- Ba₂NCl [R3̄m, No. 166]: G₀W₀@r2SCAN minimum over k of Ec(k) − Ev(k) in r2SCAN-based G0W0 2.18 eV, difference between the direct and fundamental band gaps (G0W0 from r2SCAN) 0.00 eV
- TlMnF4 [C2/c]: r2SCAN+U+rVV10 heat of formation -2.57 eV per atom
- Re3S2Br5 [R3]: DD-r2SCANH with spin-orbit coupling computed band gap Eg 3.24 eV
- ordered K₀.₅Na₀.₅CuTe [P3̄m1, No. 164]: HSE computed band gap Eg 1.73 eV
- CaBiSc₃Te₄ (calcium bismuth scandium telluride) [P2/m, No. 10]: r²SCAN volume per atom 30.8 Å^3/atom
- Cr2Ir3 [P-3m1]: r²SCAN maximum local moment m_max 2.61 μ_B, μ0M 0.00 T, Fermi-level spin polarization magnitude 0.0 %, energy by which FM order is favored over the best competing order -313 meV per magnetic atom
- LiNiCrO₄ (lithium nickel chromium oxide) [Imma, No. 74]: r²SCAN maximum local moment m_max 1.57 μ_B, μ0M 0.17 T, Fermi-level spin polarization magnitude 100 %, energy by which FM order is favored over the best competing order -25.4 meV per magnetic atom
- Si₃H₃OBr₇·H₂O [P1, No. 1]: r2SCAN+D4 heat of formation -0.90 eV per atom
- uvarovite garnet Ca₃Cr₂Si₃O₁₂: r2SCAN+U magnetic moment 0.00 μ_B/atom
- Sr-Hg compound SrHg₃ [P6₃/mmc, No. 194]: GGA-PBE volume per atom 28.3 Å^3/atom
- CeAgAl3 [I4mm]: r²SCAN (remark: the magnetic order is undecided) maximum local moment m_max 0.97 μ_B, μ0M 0.00 T, Fermi-level spin polarization magnitude 0.0 %, energy by which FM order is favored over the best competing order -1 meV per magnetic atom
- As₂TeSe₂ [P2₁/c, No. 14]: HSE computed Eg^dir 1.86 eV, computed electronic band gap Eg with SOC included 1.61 eV [measured: As2TeSe2 (amorphous): optical gap 1.01 eV (optical absorption edge)]
- Li₄Ni₃Fe₄O₁₁ (lithium nickel iron oxide) [Cm, No. 8]: r2SCAN+U magnetic moment 0.00 μ_B/atom
- Ta₄O₇Cl₅ [Pmmm, No. 47]: r²SCAN density 4.68 g/cm^3, energy relative to competing phases 15 meV per atom, cohesive energy per atom 6.15 eV per atom
- MnVO3 [P-1]: r2SCAN+U volume per atom 10.6 Å^3/atom
- orthorhombic La2CoO4 [Cmce]: r2SCAN linear response, mean field mean-field Néel temperature T_N from linear-response theory 325 K